First-principles data

| Formula | Symmetry | Functional | E_form [eV/atom] |
|---|---|---|---|
| Ag2 Co1 Cu3 Sn6 | P3m1 | MACE-MPA-0 (machine-learned potential) | 0.00 |